DFT results

formula, symmetry, case, theory, remark, result
orthorhombic titanium disilicide, #70, "C atoms dispersed at random in the lattice interstices, 6.2 per 100 lattice sites", DFT (PBEsol), "a cell changed shape, which a film might not allow", closest C···C contact 2.81 Å; smallest separation between any carbon atom and its nearest titanium neighbour 1.95 Å; smallest separation between any carbon atom and its nearest silicon neighbour 1.78 Å; closest Ti···Ti contact 2.95 Å; smallest separation between any titanium atom and its nearest silicon neighbour 2.39 Å; closest Si···Si contact 2.37 Å
reaction SiF(NHSiH3)3 + H2O2 → SiH3(NH2) + SiF(OOH)(NHSiH3)2 in aqueous solution, -, "undissociated molecules at 1 mol/L in pure water, no explicit solvent", LC-ωPBE-D3(BJ)/SMD//B3LYP-D4, checked against only a few measurements, reaction Gibbs energy Δ_rG at 25 °C -0.8 kJ/mol
"amorphous mixed oxide of indium, gallium and zinc in the atomic proportions 5:1:6", -, "O atom (bonded to 1 In, 1 Ga and 1 Zn at 1.83 to 2.04 Å), defect-free, quenched sample 1", HSE06 on r²SCAN geometries, such values missed their lab check; a learned potential made the glass, nuclear quadrupole coupling constant C_Q of ¹⁷O 5.59 MHz
elementary step SiN* → N* + Si* on the Ni-terminated (100) surface of δ-phase Ni2Si in the b < a < c axis setting, -, -, harmonic transition-state theory on rev-vdW-DF2, this method missed its lab check on barriers, log10 of the forward rate coefficient in s⁻¹ at 200 °C 2.8; log10 of the forward rate coefficient in s⁻¹ at 300 °C 4.6; log10 of the forward rate coefficient in s⁻¹ at 400 °C 5.8
Al-doped rutile TiO2 with 2 Al replacing Ti and 1 O vacancy per 16 formula units, -, "lowest arrangement found, (100) film clamped to the lattice of RuO2, space group P1, the ideal rutile cell's axes", DFT-LDA, the same calculation in PBEsol on the r2SCAN+rVV10 structure missed its lab check; the rutile cell can't hold a distortion that may lower it, electronic dielectric constant along a 6.44; ε_∞ along b 6.39; optical-frequency dielectric constant for E ∥ c 7.18
zinc blende Al0.75Sc0.25N with B on 4.17% of the cation sites, -, "stress-free, one quasi-random Al34Sc12B2N48 cell", DFT-LDA, not checked against measurements, "energy difference from the wurtzite phase, E − E_wurtzite 89.5 meV per formula unit"
Zn-Ti co-doped wurtzite GaN with 8.33% Zn and 8.33% Ti on the cation sites, -, "(0001) film at -2% biaxial strain, one quasi-random Ga40Zn4Ti4N48 cell", DFT (PBEsol), not checked against measurements, "static dielectric tensor component ε_11 = ε_22 at constant strain (3 ∥ c) 10.60; static dielectric constant parallel to c at constant strain, ε_∥^S 12.59"
layer of atomic N on the Al/Sc-terminated Al3Sc(111) surface, -, 4.6 N atoms/nm², RPBE on rescaled rev-vdW-DF2 geometries, the same calculation in rev-vdW-DF2 missed its lab check on pure metals, "mean adsorption energy per N atom (N taken from gaseous NH3 minus 3/2 H2, negative if exothermic) -0.22 eV"
non-crystalline Al2O3 with 7.2 surface OH groups per square nanometer, -, "reaction O-[C3H9Si]* + GaCl3 → O-GaCl2* + [C3H9Si]Cl at a full inhibitor layer of (dimethylamino)trimethylsilane (bound by SiMe3(NMe2) + H* → SiC3H9* + C2H7N; 2.7 per nm²), less one molecule per cell,, 1.11 nm² cell, gas at 10 Pa", transition-state theory on ωB97M-V//r²SCAN+rVV10, not checked against measurements; one patch of a glass that a learned potential made; the slab has a lower form; with estimated vibrations, "log10 of the first-order rate constant for reaction of the adsorbed species, in s⁻¹, at 250 °C -6.4"
w-AlN:Er with Er at 4.17% of cation sites, -, "stress-free, one quasi-random Al46Er2N48 cell, single domain", DFT (PBEsol), the same calculation in r2SCAN+rVV10 missed its lab check, "piezoelectric coefficient d33 7.0 pm/V; piezoelectric coefficient d31 -2.9 pm/V; piezoelectric coefficient d15 -3.4 pm/V; effective piezoelectric coefficient d33,f of a clamped film along c 5.04 pm/V"
antiparallel bilayer of GaS on H-MoTe2 in AbA BaaB stacking, -, "sites lettered from the bottom, anions in capitals, strained to a common lattice", rev-vdW-DF2 with spin-orbit coupling, not checked against measurements, VB edge position at K relative to E_vac on the upper side -5.021 eV; contribution of layer 1 from the bottom to the valence band maximum 100 %; contribution of layer 2 from the bottom to the valence band maximum 0.00 %; CBM energy at the K point referenced to the top-surface vacuum level -4.084 eV; CBM weight on layer 1 from the bottom 100 %; CBM weight on layer 2 from the bottom 0.00 %
isolated B⁰–Hg⁰ atom pair, -, "lowest electronic state found, head-on collision, by centre-of-mass energy", scalar-relativistic Hartree-Fock, not checked against measurements, closest-approach distance at 1000 eV 0.4313 Å; closest-approach distance at 3000 eV 0.2817 Å